{"formula": "orthorhombic SrLuCuS2Se", "sg": "Cmcm", "xc": "AK13", "hole mass (harmonic mean over directions) [m_e]": 0.936}
{"formula": "CdI2-type HfTe2", "xc": "LDA", "density of states within about 0.2 eV of the Fermi level [states/eV per atom]": 0.316, "mean Fermi velocity [10⁵ m/s]": 5.626}
{"formula": "La4AgAuSn4", "sg": "Cm", "xc": "PBEsol", "energy of formation [eV per atom]": -0.78}
{"formula": "orthorhombic Ca4HgTe4S", "sg": "Immm", "xc": "MS1", "remark": "doubtful: it includes the strain energy of another functional's geometry", "energy of formation [eV per atom]": -1.41}